Calculated properties

DFT (LDA) predicts that TiSn<sub>3</sub>C<sub>4</sub> [P3m1] has an E<sub>form</sub> of 0.60 eV atom⁻¹. rVV10 predicts that IrGe<sub>2</sub> [P6/mmm] (remark: doubtful: it includes the strain energy of another functional's geometry) has an E<sub>form</sub> of 0.58 eV atom⁻¹. LAK predicts that Ca<sub>2</sub>AgIn [P4/mmm] (remark: doubtful: it includes the strain energy of another functional's geometry) has an E<sub>form</sub> of -0.36 eV atom⁻¹. PBEsol+D3(BJ) predicts that NaAgN<sub>2</sub>O<sub>6</sub> [R-3] has an E<sub>form</sub> of -0.78 eV atom⁻¹. BLYP gives Ta<sub>2</sub>CN [Cmc2<sub>1</sub>] an E<sub>form</sub> of -0.69 eV atom⁻¹. MACE-MPA-0 (machine-learned potential) gives Sr<sub>2</sub>ScNbO<sub>6</sub> [Fm-3m] an E<sub>form</sub> of -3.22 eV atom⁻¹. SCAN+rVV10 gives Mg<sub>2</sub>PbGeBi<sub>4</sub> [I-4] an E<sub>form</sub> of 0.07 eV atom⁻¹. BEEF-vdW gives PtZn<sub>2</sub>Al [P4/mmm] an E<sub>form</sub> of -0.39 eV atom⁻¹. r2SCAN+SOC predicts that GeSn<sub>2</sub> [P3m1] has an E<sub>form</sub> of 0.08 eV atom⁻¹. DFT (LDA) gives Zn<sub>2</sub>Si [Fm-3m] an E<sub>form</sub> of 0.12 eV atom⁻¹. hybrid DFT (HSE06) predicts that LiNaO [P4/nmm] has an E<sub>form</sub> of -1.26 eV atom⁻¹. MACE-MPA-0 (machine-learned potential) predicts that CdGeTeO6 [P312] has an E<sub>form</sub> of -1.46 eV atom⁻¹. DFT (PBEsol) predicts that Ba2NiTeO6 [Fm-3m] (remark: not the ground state) has an E<sub>form</sub> of -1.87 eV atom⁻¹. SOGGA gives CaMgScIn [F-43m] an E<sub>form</sub> of -0.27 eV atom⁻¹. DFT (PBEsol) gives TaZrN<sub>2</sub> [P-62m] an E<sub>form</sub> of -1.38 eV atom⁻¹. SCAN predicts that SrNiBr<sub>6</sub> [R-3m] has an E<sub>form</sub> of -1.17 eV atom⁻¹.